DFT results

crystal  case  method  remark  areal density of contacts from the film's Sc to the electrode's W [per nm²]  shortest length of contacts from the film's Sc to the electrode's W [Å]  mean length of contacts from the film's Sc to the electrode's W [Å]
a shorted capacitor of wurtzite Al0.67Sc0.33N (0001) between W(110) electrodes  8 cation planes thick, ordered alloy with zigzag chains of the rarer cation, bcc W strained to fit the film, abrupt single-domain model, with 1/3 N added for each outermost cation at its top interface, polarized away from the top interface, at the interface that the polarization points toward  r2SCAN+rVV10  not checked against measurements  16.9  2.80  3.49